{"compound": "Ca3Zn", "space_group": "Pnma", "method": "r2SCAN", "imaginary part of the interband dielectric function at 3 eV": 1.9, "imaginary part of the interband dielectric function at 5 eV": 3.2}
{"compound": "LaZrPd2Sb2", "space_group": "P-3m1", "method": "r2SCAN", "principal EFG component V_zz at the Sb site [×10²¹ V/m²]": -2.06, "EFG asymmetry (Sb)": 0.21, "size of the Sb NMR quadrupolar coupling C_Q [MHz]": 27.1, "highest pure quadrupole resonance frequency of antimony [MHz]": 8.05}
{"compound": "Ga5O7(OH)", "space_group": "P63mc", "method": "r2SCAN+SOC", "VB spin splitting [meV]": 0.00, "spin-splitting energy ΔE (CB) [meV]": 0.00}
{"compound": "BaZn11Al", "space_group": "C2/m", "method": "r2SCAN", "unscreened intraband plasma energy [eV]": 5.20, "lowest bare plasma energy over all polarisations [eV]": 4.42, "lowest volume plasmon energy E_p [eV]": 11.63, "plasmonic FOM (−Re ε/Im ε) at 633 nm": 0.60, "solar absorptance α_s (opaque) [%]": 25, "luminous transmittance of a 10 nm thick film [%]": 10}
{"compound": "antiperovskite Sr3SbN", "space_group": "Pm-3m", "method": "r2SCAN+rVV10 shifted to the HSE06 gap", "n(0)": 2.77, "high-frequency relative permittivity": 7.68, "real part of the complex refractive index at 589 nm": 3.50, "direct absorption onset at α = 1 μm⁻¹ [eV]": 1.02, "computed absorption threshold measured from the band-gap energy [eV]": 0.07, "direct absorption onset at α = 10 μm⁻¹ [eV]": 2.16}
{"compound": "LaAu3Ga4", "space_group": "P4/mmm", "method": "r2SCAN", "shear modulus G [GPa]": 23.3, "elastic modulus [GPa]": 64.8, "Poisson's ratio (μ)": 0.39, "density [g/cm^3]": 10.4, "bulk modulus −V(∂P/∂V) [GPa]": 95.8, "universal anisotropic index": 0.60}
{"compound": "SrTl", "space_group": "Pm-3m", "method": "r2SCAN", "second-order elastic constant C11 [GPa]": 45.6, "second-order elastic constant C12 [GPa]": 22.5, "second-order elastic constant C44 [GPa]": 26.7}
{"compound": "Au3Zn", "space_group": "I4/mmm", "method": "r2SCAN", "remark": "metallic, and in good metals electrons carry most of the heat", "B/G": 5.04, "longitudinal speed of sound [km s⁻¹]": 3.36, "speed of sound (transverse waves) [km s⁻¹]": 1.33, "mean sound speed [km s⁻¹]": 1.51, "T_Debye [K]": 176, "theoretical minimum κ_L [W m⁻¹ K⁻¹]": 0.51}